compound & space group & system & theory & result \\
\hline
NbPt2Se5Te & P3m1 & - & rVV10 & calculated band gap 0.0 eV \\
Sr2FeIr4Ge3 & P-4m2 & -1.5% uniaxial strain along [110] & DFT (r2SCAN) & D(E) averaged from about 0.2 eV below to about 0.2 eV above EF 0.482 states/eV per atom; degree of spin polarisation around EF -27.06 %; highest spin magnetic moment among all atomic sites 3.244 Bohr magnetons; E(ε) − E(0) 2.202 meV atom⁻¹; uniaxial stress (tension positive) -2.488 GPa \\
magnesium mercury zinc selenide (MgHg2Zn3Se6) & Cm & - & DFT (PBEsol) & mass density 6.066 g/cm³; average nearest-neighbor distance 2.495 Å; cell length a 21.61 Å; b lattice parameter 4.116 Å; cell length c 6.743 Å; lattice parameter β (conventional cell) 90.22 ° \\
Ba5CuZn4 & P4/mmm & - & DFT (PBEsol) & bulk elastic modulus 25 GPa \\
Pd-Au-Sn compound PdAuSn4 & P4/mmm & - & DFT (LDA) & formation enthalpy -0.2 eV/atom \\
Hf3C2Sb & P6_3/mmc & -1.5% (0001) biaxial strain & DFT (r2SCAN) & relative change in the (0001) interplanar spacing 1.003 % \\
FePd2Ni5 & I4/mmm & at 3 GPa & AM05 & D(E) averaged from about 0.2 eV below to about 0.2 eV above EF 0.924 states/eV per atom; degree of spin polarisation around EF -58.34 %; highest spin magnetic moment among all atomic sites 2.819 Bohr magnetons \\
Fe-Co-Zn compound FeCo3Zn4 & P4/mmm & +3% (001) biaxial strain & OFR2 & D(E) averaged from about 0.2 eV below to about 0.2 eV above EF 0.591 states/eV per atom; degree of spin polarisation around EF -40.44 %; highest spin magnetic moment among all atomic sites 2.476 Bohr magnetons \\